When Ge on In's site next to Zn on In's site in bixbyite In2O3 [Ia-3] (charge +1, spin 1/2, on the In site with 6 O at a mean 2.18 Å and the In site with 6 O at a mean 2.19 Å, about C1 symmetry, nucleus: Ge with 6 O at 1.89 to 1.98 Å, part of the defect, 5.23 Å from the atom with the most spin) is calculated with r2SCAN on HSE06 geometries (remark: a lower, rearranged state exists), the Voronoi atomic spin population ρ is 0.000 electrons.

We ran PBEsol on HSE06 geometries on Sc on Ga's site next to interstitial N in wurtzite GaN [P63mc] (charge +2, spin 1/2, about Cs symmetry, nucleus: Ga with 4 N at 1.92 to 1.97 Å, 4.68 Å from the atom with the most spin, mean of 2 alike) and found that its Voronoi atomic spin population ρ is 0.002 electrons.

When C on O's site next to C on O's site in alpha-Al2O3 [R-3c] (charge 0, spin 1, about C1 symmetry, nucleus: C with 1 C at 1.43 Å and 3 Al at 1.97 to 2.05 Å, part of the defect, 1.43 Å from the atom with the most spin) is calculated with r2SCAN on HSE06 geometries, the Voronoi atomic spin population ρ is 0.595 electrons.

We ran DD-PBE0 on HSE06 geometries on Nb at the Hf position adjacent to La at the Hf position in baddeleyite-type HfO2 (charge +1, spin 1/2, about C1 symmetry, nucleus: Hf with 7 O at 2.00 to 2.42 Å, 2.2 Å from the atom with the most spin) and found that its Voronoi atomic spin population ρ is -0.013 electrons.

We ran DD-PBE0 on HSE06 geometries on Os at the Si position in α-quartz O2Si (charge +2, spin 1, about C2 symmetry, nucleus: Si with 4 O at 1.58 to 1.74 Å, 3.25 Å from the atom with the most spin, mean of 2 alike) (remark: the ground state is unsure) and found that its Voronoi atomic spin population ρ is 0.005 electrons.

When Cl on O's site next to Sc on Zr's site in monoclinic ZrO2 [P21/c] (charge -1, spin 1/2, on the O site with 3 Zr at a mean 2.09 Å, about C1 symmetry, nucleus: Zr with 6 O at 2.11 to 2.28 Å and 1 Cl at 2.44 Å, with the most spin) is calculated with DD-PBE0 on HSE06 geometries, the Voronoi atomic spin population ρ is 0.366 electrons.

We ran HSE06 hybrid DFT on vanadium at the Si position adjacent to Ge at the Si position in 4H-CSi (4H polytype, charge 0, spin 1/2, on the hexagonal site of Si and the quasi-cubic site of Si, about Cs symmetry, nucleus: Si with 4 C at 1.86 to 1.89 Å, 3.09 Å from the atom with the most spin, mean of 2 alike) and found that its Voronoi atomic spin population ρ is 0.007 electrons, its l = 0 projected spin population in the atom's PAW sphere is 0.003 electrons and its p contribution to the site's PAW-sphere spin magnetisation is 0.004 electrons.

When Fe at the Ga position adjacent to F at the O position in β-Ga2O3 (charge +1, spin 5/2, on the O site with 3 Ga at a mean 1.91 Å and the Ga site with 6 O at a mean 2.00 Å, about C1 symmetry, nucleus: Fe with 5 O at 1.93 to 2.10 Å and 1 F at 2.19 Å, part of the defect and with the most spin) is calculated with DD-PBE0 on HSE06 geometries, the Voronoi atomic spin population ρ is 4.321 electrons.

When Na at an interstitial site adjacent to Zn at a substitutional site in Si-I (charge 0, spin 1/2, about Cs symmetry, nucleus: Si with 3 Si at 2.33 to 2.40 Å, 1 Zn at 2.45 Å and 1 Na at 2.73 Å, 4.02 Å from the atom with the most spin, mean of 2 alike) is calculated with DD-PBE0 on HSE06 geometries (remark: probably depends on the cell's size), the Voronoi atomic spin population ρ is 0.028 electrons.

We ran r2SCAN on HSE06 geometries on N at the O position adjacent to Ca at the Y position in cubic O3Y2 [Ia-3] (charge +2, spin 1, on the Y site with 6 O at a mean 2.28 Å, about C1 symmetry, nucleus: Y with 5 O at 2.13 to 2.28 Å and 1 N at 2.67 Å, 2.67 Å from the atom with the most spin) and found that its Voronoi atomic spin population ρ is 0.013 electrons.

When a C-vacancy complex in diamond-cubic Ge [Fd-3m] (at the measured lattice, charge -1, spin 1/2, about Cs symmetry, nucleus: Ge with 4 Ge at 2.44 to 2.48 Å, 3.55 Å from the atom with the most spin) is calculated with DD-PBE0 on HSE06 geometries (remark: sensitive to the k-mesh), the Voronoi atomic spin population ρ is 0.038 electrons.

We ran DD-PBE0 on HSE06 geometries on W at the Hf position adjacent to Al at the Hf position in ordered Hf0.5Zr0.5O2 [Pc] (polar orthorhombic phase, Hf and Zr in alternate (001) planes, charge -2, spin 3/2, about C1 symmetry, nucleus: Zr with 7 O at 2.04 to 2.24 Å, 3.39 Å from the atom with the most spin) and found that its Voronoi atomic spin population ρ is 0.009 electrons.

We ran PBEsol on HSE06 geometries on Mn at the Ga position in zincblende GaP [F-43m] (charge 0, spin 2, about C3v symmetry, nucleus: Ga with 4 P at 2.33 to 2.36 Å, 3.9 Å from the atom with the most spin, mean of 6 alike) and found that its Voronoi atomic spin population ρ is 0.018 electrons.

We ran PBEsol on HSE06 geometries on Ti at the Hf position adjacent to antisite Si on the Hf sublattice in HfO4Si [I4_1/amd] (charge +1, spin 1/2, about C1 symmetry, nucleus: Hf with 8 O at 2.07 to 2.48 Å, 2.16 Å from the atom with the most spin) and found that its Voronoi atomic spin population ρ is -0.008 electrons.

When Te at the As position adjacent to antisite Ga on the As sublattice in zincblende AsGa (charge 0, spin 1/2, about Cs symmetry, nucleus: Ga with 4 As at 2.46 Å, 6.18 Å from the atom with the most spin) is calculated with HSE06 hybrid DFT, the Voronoi atomic spin population ρ is 0.022 electrons, the l = 0 projected spin population in the atom's PAW sphere is 0.003 electrons, the p contribution to the site's PAW-sphere spin magnetisation is 0.015 electrons and the atomic d spin population ρ_d (PAW sphere) is 0.004 electrons.

When Ga at the Sn position adjacent to F at the O position in rutile O2Sn (charge +1, spin 1/2, about Cs symmetry, nucleus: Sn with 6 O at 2.05 to 2.10 Å, 4.71 Å from the atom with the most spin, mean of 2 alike) is calculated with r2SCAN on HSE06 geometries, the Voronoi atomic spin population ρ is 0.000 electrons.